Computed values

Crystal  Symmetry  System  Method  Remark  Adsorption energy per F atom (against ½ F2, negative if bound, without zero-point energy) [eV]
cubic iridium  Fm-3m  unsupported (111) film with a thickness of 1.11 nm, made, 5 atomic layers, with 7.8 F atoms/nm² adsorbed in an ordered layer on the top face  PBEsol on rescaled r²SCAN geometries  not checked against measurements  -2.37